DFT results

Within r2SCAN+rVV10//rev-vdW-DF2, the reaction Al(CH3)I2* → Al(CH3)I* + I* on Mo(111) (remark: the same calculation in rev-vdW-DF2 missed its lab check) is found to have a transition-state energy relative to the adsorbed reactant of 0.09 eV and a TS energy vs. gas-phase reactant of -4.43 eV.
the reaction COOH* → CO2* + H* on Ru(0001) precovered with 11.8 O per nm² (1.02 nm² cell) was studied in r2SCAN+rVV10//rev-vdW-DF2 (remark: the same calculation in rev-vdW-DF2 missed its lab check on clean surfaces' barriers), where its transition-state energy relative to the adsorbed reactant equals 1.55 eV and its activation energy of the reverse reaction from the separately adsorbed products equals 1.61 eV.